Simulation summary

a-InGaZnO4, O atom (bonded to 1 In, 1 Ga and 2 Zn at 1.93 to 2.16 Å), defect-free, quenched sample 6 by DFT-r2SCAN (remark: such values missed their lab check; a learned potential made the glass) -> quadrupole coupling C_Q of ¹⁷O -1.06 MHz, field-gradient asymmetry η 0.27